With DFT-r2SCAN, we obtain for AlGaP₂ in R3m (remark: signs depend on the cell's orientation) a Pockels coefficient r33 of -1.05 pm/V, a Pockels coefficient r22 of 0.94 pm/V, a Pockels coefficient r13 of 0.73 pm/V and a Pockels coefficient r51 of 0.67 pm/V.
With DFT-r2SCAN, we obtain for Mo₂Ba₃O₆N₂ in R3̄m (remark: has imaginary modes) a phonon ω_min (imaginary modes negative) of -32 cm⁻¹, an ω_max of 1051 cm⁻¹ and a highest LO phonon frequency at Γ of 1051 cm⁻¹.
Calculations on electrons in BaAgP in P63/mmc with r2SCAN + spin-orbit coupling (remark: The undoped crystal's own electrons and holes change the coefficient by 10 μV/K or more up to 10¹⁹ per cm³ at 600 K and up to 10²⁰ at 900 K, and the second set's often at heavier doping and lower temperature too. Those values, of which some even have their sign reversed, hang on the gap, and on giving electrons and holes the same relaxation time. r2SCAN usually makes a gap too narrow. HSE06 gives these bands a gap of 0.74 eV) yield a (S²σ/τ)_max at T = 300 K of 15 ×10¹⁰ W/(m K² s), a (S²σ/τ)_max at T = 600 K of 48 ×10¹⁰ W/(m K² s) and a (S²σ/τ)_max at T = 900 K of 82 ×10¹⁰ W/(m K² s).
With DFT-r2SCAN, we obtain for Cr5SnSe8 in Cm an rms atomic displacement of chromium per Cartesian direction at 0 K of 0.044 Å, an rms atomic displacement of tin per Cartesian direction at 0 K of 0.064 Å and an rms atomic displacement of selenium per Cartesian direction at 0 K of 0.042 Å.
Calculations on Ga₂CaP₂ in P6₃/mmc with DFT-r2SCAN yield a highest longitudinal-optic (LO) polar mode frequency of 361 cm⁻¹.
Calculations on negative charge carriers (e⁻) in alpha-Zr₂N₂S with r2SCAN + spin-orbit coupling (remark: The undoped crystal's own electrons and holes change the coefficient by 10 μV/K or more up to 10¹⁸ per cm³ at 900 K, and the second set's often at heavier doping and lower temperature too. Those values hang on the gap, and on giving electrons and holes the same relaxation time. r2SCAN usually makes a gap too narrow. HSE06 gives these bands a gap of 1.42 eV) yield a S at carrier concentration 1e+18 cm⁻³ and T = 900 K of -550 μV K⁻¹, a S at carrier concentration 1e+19 cm⁻³ and T = 900 K of -402 μV K⁻¹, a S at carrier concentration 1e+20 cm⁻³ and T = 900 K of -212 μV K⁻¹ and a S at carrier concentration 1e+21 cm⁻³ and T = 900 K of -69 μV K⁻¹.
With r2SCAN+rVV10 and r2SCAN, we obtain for MgSrBaSbAs in Cmc2₁ (remark: signs depend on the cell's orientation) a piezoelectric polarisation per unit strain, e15 of 0.04 C/m2, a piezoelectric polarisation per unit strain, e24 of -0.43 C/m2, a piezoelectric polarisation per unit strain, e31 of 0.19 C/m2, a piezoelectric polarisation per unit strain, e32 of -0.22 C/m2 and a piezoelectric polarisation per unit strain, e33 of 0.10 C/m2.
Calculations on Ga₈As₇N in F4̄3m with DFT-r2SCAN yield an rms atomic displacement of gallium per Cartesian direction at 298 K of 0.092 Å, an rms atomic displacement of arsenic per Cartesian direction at 298 K of 0.085 Å and an rms atomic displacement of nitrogen per Cartesian direction at 298 K of 0.085 Å.
With r2SCAN + spin-orbit coupling, we obtain for negative charge carriers (e⁻) in cubic perovskite TiCaO₃ a S at carrier concentration 1e+18 cm⁻³ and T = 300 K of -593 μV K⁻¹, a S at carrier concentration 1e+19 cm⁻³ and T = 300 K of -396 μV K⁻¹, a S at carrier concentration 1e+20 cm⁻³ and T = 300 K of -209 μV K⁻¹ and a S at carrier concentration 1e+21 cm⁻³ and T = 300 K of -75 μV K⁻¹.
With r2SCAN+rVV10, we obtain for CaBa₄Te₅ in R3̄m (at 300 K) a κ_L,a of 3.8 W/mK, a lattice thermal conductivity along [010] of 3.8 W/mK and a lattice thermal conductivity along the c axis of 3.9 W/mK.
Calculations on SrCu2O2 in I41/amd with DFT-r2SCAN yield a hole Fröhlich polaron binding energy of 83 meV and a Fröhlich binding energy for electrons of 41 meV.
Calculations on negative charge carriers (e⁻) in Y₂GeO₅ in P2₁/c with r2SCAN + spin-orbit coupling yield a (S²σ/τ)_max at T = 300 K of 2.9 ×10¹⁰ W/(m K² s), a (S²σ/τ)_max at T = 600 K of 7.8 ×10¹⁰ W/(m K² s) and a (S²σ/τ)_max at T = 900 K of 14 ×10¹⁰ W/(m K² s).
Calculations on negative charge carriers (e⁻) in MoNa₅O₄N in Cmcm with HSE06 + spin-orbit coupling yield a (S²σ/τ)_max at T = 300 K of 7.3 ×10¹⁰ W/(m K² s), a (S²σ/τ)_max at T = 600 K of 9.8 ×10¹⁰ W/(m K² s) and a (S²σ/τ)_max at T = 900 K of 8.8 ×10¹⁰ W/(m K² s).
With r2SCAN+rVV10, we obtain for Nb₄SiTe₄ in Pbam (at 600 K) a frequency ω at which the normalized cumulative κ_L of 100 nm grains reaches 50% of 45 cm⁻¹ and a frequency ω at which the normalized cumulative κ_L of 100 nm grains reaches 90% of 306 cm⁻¹.
With r2SCAN+rVV10 and r2SCAN, we obtain for CsErSiS4 in P212121 a largest longitudinal piezoelectric stress constant of 0.00 C/m2, a longitudinal d_max of 0.3 pC/N, a largest piezoelectric shear constant d of 3.3 pC/N, an absolute value of the hydrostatic piezoelectric charge coefficient of 0.0 pC/N, a longitudinal g_max of 4.0 mV m/N and a highest electromechanical coupling constant K² (thickness mode) of 0.0 %.
With DFT-r2SCAN, we obtain for In₂Li₂SiS₆ in Cc a hole Fröhlich polaron binding energy of 79 meV and a Fröhlich binding energy for electrons of 47 meV.